Simulation summary

HSE06 predicts that a defect pair of Hf-site Sr and interstitial Li in monoclinic HfO2 [No. 14] (charge 0, spin 1/2, about C1 symmetry, nucleus: Sr with 7 O at 2.27 to 2.52 Å, part of the defect, 4.43 Å from the atom with the most spin) (remark: this charge is never the stable one; the isotropic part lacks core polarization) has a smallest-magnitude principal value of the ⁸⁷Sr hyperfine tensor of -6.18 MHz, an intermediate-magnitude principal value of the ⁸⁷Sr hyperfine tensor of -6.19 MHz and a principal HFCC A(⁸⁷Sr), greatest in magnitude of -14.8 MHz.